When an In atom (bonded to 5 O; 2.77 Å from the defect) at interstitial H (charge +1; as a hydroxyl; nearest metals In at 2.6 Å, In at 2.8 Å, In at 2.9 Å, In at 2.9 Å and In at 3.1 Å) in amorphous ternary oxide containing indium and zinc in a mole ratio of 5 to 1 is calculated with HSE06 on r²SCAN geometries (remark: such values missed their lab check, which had only other elements; a learned potential made the glass), the ¹¹⁵In C_Q is 334 MHz.

We ran r2SCAN meta-GGA on an In atom (neighbours O at 2.12, 2.13, 2.14 and 2.14 Å; H at 1.87 Å; nearest metal In at 3.13 Å; 1.87 Å from the defect) at interstitial H (charge -1; as H on metal; nearest metals In at 1.9 Å, In at 2.0 Å, Zn at 2.5 Å, Zn at 2.8 Å and In at 3.0 Å) in amorphous ternary oxide containing indium and zinc in a mole ratio of 2 to 1 (remark: such values missed their lab check, which had only other elements; a learned potential made the glass; usually not the lowest form at this charge) and found that its ¹¹⁵In C_Q is 165 MHz and its asymmetry ηQ of the quadrupole coupling tensor is 0.83.

When an In atom (bonded to 5 O at 2.06 to 2.25 Å) in amorphous ternary oxide containing indium and gallium in a mole ratio of 2 to 1 (defect-free quenched configuration #6) is calculated with LAK on r²SCAN geometries (remark: such values missed their lab check, which had only other elements; a learned potential made the glass), the ¹¹⁵In C_Q is 172 MHz.

When an In atom (bonded to 6 O; 2.54 Å from the defect) at interstitial H (charge +1; as a hydroxyl; nearest metals Ga at 2.3 Å, Ga at 2.5 Å, In at 2.5 Å, Ga at 2.6 Å and Ga at 3.0 Å) in amorphous ternary oxide containing indium and gallium in a mole ratio of 1 to 5 is calculated with LAK on r²SCAN geometries (remark: such values missed their lab check, which had only other elements; a learned potential made the glass), the ¹¹⁵In C_Q is 70 MHz.

We ran r²SCAN with semicore states on an In atom (bonded to 5 O at 2.04 to 2.28 Å) in amorphous In-Ga-Zn oxide (In:Ga:Zn = 2:1:3) (defect-free, quenched sample 3) (remark: such values missed their lab check, which had only other elements; a learned potential made the glass) and found that its ¹¹⁵In C_Q is -233 MHz.

We ran LAK on r²SCAN geometries on an In atom (bonded to 5 O; 3.62 Å from the defect) at an O vacancy (charge +2; the missing O was bonded to 2 Ga and 2 Zn; nearest metals Ga at 2.1 Å, Zn at 2.2 Å, Zn at 2.5 Å, Ga at 2.6 Å and Ga at 3.4 Å) in amorphous In-Ga-Zn oxide (In:Ga:Zn = 1:2:1) (remark: such values missed their lab check, which had only other elements; a learned potential made the glass) and found that its ¹¹⁵In C_Q is 326 MHz.

We ran LAK on r²SCAN geometries on an In atom (bonded to 6 O; 2.61 Å from the defect) at interstitial H (charge -1; as a hydroxyl; nearest metals Ga at 2.5 Å, In at 2.6 Å, In at 2.7 Å, In at 3.0 Å and In at 3.2 Å) in amorphous In-Ga-Zn oxide (In:Ga:Zn = 2:3:1) (remark: such values missed their lab check, which had only other elements; a learned potential made the glass; it may ionize in a larger cell; metals trap two of the electrons, and in HSE06 such forms are almost never as stable as charge +1) and found that its ¹¹⁵In C_Q is -111 MHz.

When an In atom (bonded to 6 O; to 5 O without the defect; 2.86 Å from the defect) at interstitial H (charge -1; as a hydroxyl; nearest metals Ga at 2.3 Å, Ga at 2.5 Å, In at 2.6 Å, Ga at 2.6 Å and In at 2.9 Å) in amorphous ternary oxide containing indium and gallium in a mole ratio of 1 to 1 is calculated with r2SCAN meta-GGA (remark: such values missed their lab check, which had only other elements; a learned potential made the glass; metals trap two of the electrons, and in HSE06 such forms are almost never as stable as charge +1; includes a lasting rearrangement of the glass; the sign means little, as η is near 1), the ¹¹⁵In C_Q is 179 MHz and the asymmetry ηQ of the quadrupole coupling tensor is 0.95.